First-principles data

We ran r2SCAN on AgCuHgSiSe<sub>4</sub> in I-4 and found that its lowest optical phonon frequency at Γ (imaginary shown as negative) is 24.39 1/cm, its orientation-averaged phonon thermal conductivity at 300 K is 0.717 W/(m·K), its c-axis phonon thermal conductivity κ<sub>ph</sub> at T = 300 K is 0.606 W/(m·K) and its average κ<sub>L</sub> at 300 K (isotopically pure) is 0.720 W/(m·K).

When Ti<sub>4</sub>AlGe (titanium aluminum germanide) in I422 is calculated with PET-OMAD-S (machine-learned potential), the lowest optical phonon frequency at Γ (imaginary shown as negative) is 87.48 1/cm.